DFT results

crystal & system & theory & remark & ⁶⁹Ga isotropic hyperfine coupling [MHz] & dipolar hyperfine coupling T(⁶⁹Ga) (A∥ = A$_{iso}$ + 2T) [MHz] \\
\hline
beta-gallium oxide & zinc-zinc pair (Zn$_{\mathrm{Ga}}$–Zn$_{\mathrm{Ga}}$), charge -1, spin 1/2, on the Ga site with 4 O at a mean 1.84 Å and the Ga site with 4 O at a mean 1.84 Å, about Cs symmetry, nucleus: Ga with 6 O at 1.93 to 2.08 Å, 1.97 Å from the atom with the most spin & DD-PBE0 on HSE06 geometries & the isotropic part lacks core polarization & -66.6 & 0.58 \\
alpha-gallium nitride & calcium-scandium pair (Ca$_{\mathrm{Ga}}$–Sc$_{\mathrm{Ga}}$), charge +1, spin 1, about Cs symmetry, nucleus: Ga with 4 N at 1.93 to 1.96 Å, 1.96 Å from the atom with the most spin, mean of 2 alike & DD-PBE0 on HSE06 geometries & the isotropic part lacks core polarization & -47.9 & 1.22 \\